Simulation summary

GGA-PBEsol run on A15 CoV3 finished: DOS near EF (about ±0.2 eV) = 0.783 states/eV per atom
GGA-PBEsol run on NiNb5 in Cmmm, external pressure of 15 GPa finished: DOS near EF (about ±0.2 eV) = 0.912 states/eV per atom
TM run on NiTaSi in F-43m, under biaxial strain of -1% in the (001) plane finished: DOS near EF (about ±0.2 eV) = 0.695 states/eV per atom, mean carrier speed at the Fermi energy = 3.965 10⁵ m/s, energy difference ΔE with respect to the unstrained lattice = 3.184 meV/atom, avg. in-plane stress (+ = tension) = -3.224 GPa
GGA-PBEsol run on RuNaO3 in R-3c finished: DOS near EF (about ±0.2 eV) = 0.417 states/eV per atom, maximum atom-resolved spin moment = 0.909 Bohr magnetons